DFT results

According to HSE06 on r2SCAN geometries, an O atom (bonded to 2 Ga and 1 Zn; 3.32 Å from the defect) at an O vacancy (charge +2; the missing O was bonded to 2 In and 1 Zn; nearest metals In at 2.0 Å, In at 2.1 Å, Zn at 2.3 Å, Ga at 3.1 Å and Zn at 3.2 Å) in a-InGaZnO4 at a low density of 5.24 g/cm³ (remark: such values missed their lab check; a learned potential made the glass; includes a lasting rearrangement of the glass) has a quadrupole coupling C_Q of ¹⁷O of 5.06 MHz.